First-principles data

1. MgLaGe2 [P4/mmm], on the lattice of MgLaSn2: optPBE-vdW density of states N(E) averaged over approximately E$_{F}$ ± 0.2 eV 0.600 states/eV per atom, mean Fermi velocity ⟨v$_{F}$⟩ 6.374 10⁵ m/s
2. MnCo2Al [Fm-3m], +0.8% biaxial strain in the (001) plane: DFT (PBEsol) volume 11 Å^3/atom